[DFT (PBEsol)] isolated Fe(ads) at step B (triangular microfacet) of Hf(0001) (remark: the adatom is metastable, as it's lower once it enters or rearranges the surface; functionals disagree on its spin): distance to the nearest Hf atom (at the step's foot) = 2.32 Å, magnitude of its Hirshfeld spin moment (at the step's foot) = 0.00 μB